Computed values

Ga4S4TeSe (Imm2), on the lattice of Al4S4TeSe | r2SCAN+D3(BJ) | mean high-frequency relative permittivity: 5.448 | n∞ (orientational average): 2.334
Th2NAsO (#156), +1.5% biaxial strain in the (0001) plane, other dimensions held | DFT (PBEsol) (remark: doubtful) | mean high-frequency relative permittivity: 9.885 | n∞ (orientational average): 3.144
Sr2CaSnTeSe3 (Pm) | DFT (PBEsol) | mean high-frequency relative permittivity: 7.645 | n∞ (orientational average): 2.765
SrLiBi (#194) | DFT (PBEsol) (remark: doubtful) | mean high-frequency relative permittivity: 13.37 | n∞ (orientational average): 3.657
CuYGeS4 (#82) | DFT (PBEsol) (remark: doubtful) | mean high-frequency relative permittivity: 9.668 | n∞ (orientational average): 3.109
ordered In0.4Ga0.2Al0.4N (#119) | r2SCAN+D3(BJ)-ATM | mean high-frequency relative permittivity: 5.778 | n∞ (orientational average): 2.404
K3Bi3TeS2Se3 (#8) | DFT (PBEsol) (remark: doubtful) | mean high-frequency relative permittivity: 9.263 | n∞ (orientational average): 3.043
LuSc3N2O3 (Cm) | r2SCAN meta-GGA | mean high-frequency relative permittivity: 5.393 | n∞ (orientational average): 2.322
TlSeO3F (#11) | r2SCAN+D3(BJ) | mean high-frequency relative permittivity: 3.770 | n∞ (orientational average): 1.942
ordered LuGaSi0.5Ge1.5O7 (#12) | r2SCAN+D3(BJ) | mean high-frequency relative permittivity: 4.134 | n∞ (orientational average): 2.033
InAl4BiSb4 (Cm) | DFT (PBEsol) (remark: doubtful) | mean high-frequency relative permittivity: 14.00 | n∞ (orientational average): 3.742
K3TaS4 (#217) | EV93 | mean high-frequency relative permittivity: 3.467 | n∞ (orientational average): 1.862 | optical birefringence (extraordinary minus ordinary): 0.000